DFT results

formula  functional  result
P63/mmc NiAs(10-11) on Pnma LaAsTe(101)  r2SCAN+rVV10  shortest interatomic distance across the interface 2.39 Å; dipole-induced potential shift at the interface 0.967 eV
Pt(111) on a CuS(0001) substrate  r2SCAN+rVV10  shortest interatomic distance across the interface 2.47 Å
VN(100) on an Al5C3N(0001) substrate  r2SCAN+rVV10  shortest interatomic distance across the interface 2.01 Å; dipole-induced potential shift at the interface 0.355 eV
Cr2AlC(0001) on a hexagonal CdS(0001)B substrate, coincidence cell 2  r2SCAN+rVV10  shortest interatomic distance across the interface 2.26 Å; dipole-induced potential shift at the interface -0.426 eV
PtCoO2(0001) on a polar orthorhombic ZrO2(110) substrate, coincidence cell 2  r2SCAN+rVV10  shortest interatomic distance across the interface 2.03 Å; dipole-induced potential shift at the interface 1.17 eV
TiRe(100) on a LuNbO4(110) substrate  r2SCAN+rVV10  shortest interatomic distance across the interface 2.01 Å; dipole-induced potential shift at the interface 1.92 eV
W5Si3(101) on a BiTaO4(010) substrate  r2SCAN+rVV10  shortest interatomic distance across the interface 1.82 Å; dipole-induced potential shift at the interface 1.24 eV
Pd2B(010) on a Ba5Sb4(201) substrate, coincidence cell 3  r2SCAN+rVV10  shortest interatomic distance across the interface 2.42 Å; dipole-induced potential shift at the interface 1.70 eV
Fm-3m NbN(100) on P63/mmc GaS(0001)  r2SCAN+rVV10  shortest interatomic distance across the interface 2.78 Å; dipole-induced potential shift at the interface -0.928 eV
IrO2(110) on a Mg2Sn(110) substrate  r2SCAN+rVV10  shortest interatomic distance across the interface 1.94 Å; dipole-induced potential shift at the interface 2.30 eV
ThN(100) on a BaCu2S2(100) substrate  r2SCAN+rVV10  shortest interatomic distance across the interface 1.93 Å; dipole-induced potential shift at the interface -1.40 eV
AuSn(0001) on a t-ZrO2(001) substrate, coincidence cell 3  r2SCAN+rVV10  shortest interatomic distance across the interface 2.25 Å